DFT results

Within r2SCAN+D3(BJ), hexagonal Ca6Ag6SbAsP4 (P-6) is found to have a formation enthalpy of -0.88 eV/atom. ZrIn3N4 (Pm-3m) was studied in PET-MAD-S 1.6 (machine-learned potential), where its formation enthalpy equals -0.37 eV/atom. monoclinic Ge4SSe3 (Pm) was studied in PW91 (remark: doubtful: it includes the strain energy of another functional's geometry), where its formation enthalpy equals -0.24 eV/atom. orthorhombic CuAgO (Cmme) was studied in PBE, where its formation enthalpy equals -0.29 eV/atom. hexagonal In2SeS (P63mc) was studied in LDA (remark: doubtful: it includes the strain energy of another functional's geometry), where its formation enthalpy equals -0.55 eV/atom. Within PET-OMat-S (machine-learned potential), Pd2LiBi (P4/mmm) is found to have a formation enthalpy of -0.33 eV/atom. cubic CsKAgInBr6 (F-43m) was studied in SevenNet-l3i5 (machine-learned potential), where its formation enthalpy equals -1.21 eV/atom. tetragonal BaSrTi2O6 (I4mm) was studied in MACE-MPA-0 (machine-learned potential), where its formation enthalpy equals -3.26 eV/atom. Within PBE, monoclinic SnGeBi2Sb2Te8 (P2) is found to have a formation enthalpy of -0.09 eV/atom. orthorhombic TaVNbWO8 (Imm2) was studied in r²SCAN, where its formation enthalpy equals -2.59 eV/atom. SrBiSbO6 (P312) was studied in WC, where its formation enthalpy equals -1.66 eV/atom. tetragonal Ti2HfCN2 (I4/mmm) was studied in MACE-MPA-0 (machine-learned potential), where its formation enthalpy equals -1.49 eV/atom. tetragonal LuGe2NbO8 (I-4m2) was studied in PBE, where its formation enthalpy equals -2.27 eV/atom. orthorhombic Hf3Nb5N8 (Amm2) was studied in SCAN (remark: doubtful: it includes the strain energy of another functional's geometry), where its formation enthalpy equals -1.44 eV/atom. InSb3SeTe5 (Pm) was studied in PBE+D3(BJ), where its formation enthalpy equals -0.18 eV/atom. Within PET-OMat-S+D3(BJ) (machine-learned potential), CsKSe3 (Cm) is found to have a formation enthalpy of -0.82 eV/atom. tetragonal Co2PtNiAl4 (P4/mmm) was studied in PET-OMat-S (machine-learned potential), where its formation enthalpy equals -0.69 eV/atom. Within PW91, cubic PbSiO3 (Pm-3m) (remark: doubtful: it includes the strain energy of another functional's geometry) is found to have a formation enthalpy of -1.83 eV/atom. Experimentally, PbSiO3 (phase not stated) has a formation enthalpy of -273.7 kcal/mol (298 K). Within PBEsol, monoclinic SnSi5C6 (Cm) is found to have a formation enthalpy of -0.03 eV/atom. Within MACE-MPA-0 (machine-learned potential), monoclinic KNaPt4Se3S3 (Cm) is found to have a formation enthalpy of -0.62 eV/atom. A nanosheet of monoclinic Sb4Se3Te3 (Pm) (1-layer-thick film) was studied in MACE-MPA-0+D3(BJ) (machine-learned potential), where its formation enthalpy equals -0.10 eV/atom. monoclinic VSnSe4 (P2/m) was studied in PBE+D3(BJ), where its formation enthalpy equals -0.45 eV/atom. Within MACE-MPA-0 (machine-learned potential), a sheet of FeGa2S4 (P-3m1) (1 layer) (remark: doubtful: it includes the strain energy of another functional's geometry) is found to have a formation enthalpy of -0.53 eV/atom. Within PBE+D3(BJ), orthorhombic In4Se3S (Pmn21) is found to have a formation enthalpy of -0.50 eV/atom.